Calculated properties

1. ordered InAl0.5Ga0.5O3 (R3): MACE-MPA-0 (machine-learned potential) (remark: doubtful: the cell and its end members may not have kept one structure) mixing enthalpy with respect to R3c InAlO3 and R3c InGaO3 2.118 meV per atom
2. ordered InAl0.25Ga0.75O3 (R3): PBE+D3 (remark: doubtful: it includes the strain energy of another functional's geometry) mixing enthalpy with respect to R3c InAlO3 and R3c InGaO3 3.678 meV per atom